| Crystal | Space group | Method | Result |
|---|---|---|---|
| Rh$_{4}$NbMg$_{3}$ | Pmmm, #47 | DFT (r2SCAN) | volume per atom 15.2 Å³ per atom |
| YbTaO4 | P2/c | DFT (r2SCAN) | energy separation between the spin-up and spin-down valence band maxima 0.26 eV; width of the fully spin-polarized energy window above the CBM 3.37 eV |
| HoPd2Ge2 | I4/mmm, No. 139 | DFT (r2SCAN) | Ge 4p PDOS per atom integrated over occupied states 2.9; occupied Ge 4p band center relative to the Fermi level -3.62 eV |
| ZrTlS$_{2}$Cl | P2$_{1}$/m, #11 | r2SCAN+rVV10 | Tl 6s PDOS per atom integrated over occupied states 1.9; barycentre of the filled part of the Tl 6s band referenced to the valence band edge E$_{v}$ -3.90 eV; Tl 6p PDOS per atom integrated over occupied states 0.8; Zr 4d PDOS per atom integrated over occupied states 2.5; S 3p PDOS per atom integrated over occupied states 4.6; barycentre of the filled part of the S 3p band referenced to the valence band edge E$_{v}$ -2.29 eV |
| CaMgB2O5 | P21/c | DFT (r2SCAN) | energy separation ΔE to the next valence band 0.00 eV |
| AuLaO | R-3m, #166 | DFT (r2SCAN) | computed direct band gap 1.60 eV; computed band gap including spin-orbit coupling 0.79 eV |
| ReTbB$_{4}$ | Pbam, #55 | DFT (r2SCAN) | L* value 72; color coordinate a* -1; CIELAB yellow-blue coordinate b* 2; CIE 1976 a,b chroma 2 |
| C9H7N7 | Pc | r2SCAN+rVV10 | E$_{hull}$ 274 meV per atom; crystal binding energy relative to isolated atoms 5.09 eV per atom; density 1.65 g/cm3 |
| C$_{8}$H$_{10}$Br$_{2}$MnN$_{4}$O$_{2}$ | C2/c, #15 | r2SCAN+rVV10 | K$_{0}$ 17 GPa |
| Sc2FeRh9 | P4/mmm | DFT (r2SCAN) | K$_{0}$ 216 GPa |
| MnCs$_{2}$O$_{4}$ | Pnma, #62 | r2SCAN+U | effective mass of electrons along the crystallographic a axis 4.4 m₀; electron effective mass along b 5.7 m₀; effective electron mass in the c direction 15 m₀ |
| Cs3Na2PuCl9 | P-3m1, No. 164 | r2SCAN+rVV10 | computed direct band gap 0.43 eV; computed band gap including spin-orbit coupling 0.60 eV |
| Mg$_{3}$PbCl$_{8}$ | R-3m, #166 | r2SCAN+rVV10 | conduction-band density-of-states effective mass 1.5 m₀; conduction band effective density of states N$_{c}$ at 300 K 4.8e+19 cm^-3; ΔE to next CB 0.54 eV; m$_{h}$* 1.7 m₀; effective hole mass for density of states calculations 7.4 m₀; hole effective density of states (Nv) at 300 K 5.1e+20 cm^-3 |
| Co3NiPt4 | I4/mmm | DFT (r2SCAN) | real part of the dielectric function at 633 nm -8.0; imaginary permittivity ε″ at 633 nm 32 |
| Pd$_{3}$NiTi$_{2}$ZrAs$_{4}$ | Pm, #6 | DFT (r2SCAN) | ⟨q$_{Bader}$⟩(Zr) 1.65 e; ⟨q$_{Bader}$⟩(Ti) 1.48 e; ⟨q$_{Bader}$⟩(Ni) -0.14 e; ⟨q$_{Bader}$⟩(Pd) -0.43 e; ⟨q$_{Bader}$⟩(As) -0.80 e |
| PdMg$_{5}$ | Cmmm, #65 | DFT (r2SCAN) | intensity reflection coefficient at 450 nm 79 %; intensity reflection coefficient at 550 nm 79 %; intensity reflection coefficient at 633 nm 76 %; intensity reflection coefficient at 650 nm 74 % |
| PaCl5 | C2/c | r2SCAN+rVV10 | stiffness coefficient c$_{44}$ 6.4 GPa; stiffness coefficient c$_{55}$ 10.1 GPa; stiffness coefficient c$_{66}$ 4.3 GPa; stiffness coefficient c$_{15}$ -1.7 GPa; stiffness coefficient c$_{25}$ 0.7 GPa; stiffness coefficient c$_{35}$ -11.9 GPa |
| C$_{14}$H$_{28}$CoN$_{2}$O$_{12}$ | P-1, #2 | r2SCAN+U+rVV10 | stiffness coefficient c$_{11}$ 29.7 GPa; stiffness coefficient c$_{12}$ 10.8 GPa; stiffness coefficient c$_{13}$ 16.6 GPa; stiffness coefficient c$_{22}$ 26.3 GPa; stiffness coefficient c$_{23}$ 8.4 GPa; stiffness coefficient c$_{33}$ 42.5 GPa |
| Sc3RhAl3Si2 | P-62m | DFT (r2SCAN) | Sc 3d PDOS per atom integrated over occupied states 1.9; occupied Sc 3d band center relative to the Fermi level -2.35 eV; Rh 4d PDOS per atom integrated over occupied states 8.5; occupied Rh 4d band center relative to the Fermi level -3.22 eV; Al 3p PDOS per atom integrated over occupied states 2.3; occupied Al 3p band center relative to the Fermi level -3.89 eV |
| CeCdAsO | P4/nmm | hybrid DFT (HSE06) | computed bandgap energy 1.82 eV |
| RhZnSr$_{2}$O$_{5}$ | Cmc2$_{1}$, #36 | DFT (r2SCAN) | E$_{hull}$ 57 meV per atom; crystal binding energy relative to isolated atoms 4.78 eV per atom; density 6.00 g/cm3 |
| CaAgLi$_{2}$F$_{8}$ | C2/m, #12 | hybrid DFT (HSE06) | maximum absolute local magnetic moment on Ag (atomic-sphere integration) 0.42 μB; maximum absolute local magnetic moment on F (atomic-sphere integration) 0.15 μB |
| Np$_{3}$CaK$_{4}$O$_{12}$ | Im-3m, #229 | hybrid DFT (HSE06) | computed bandgap energy 3.66 eV |
| K3BiTe3 | P213 | hybrid DFT (HSE06) | computed bandgap energy 2.15 eV |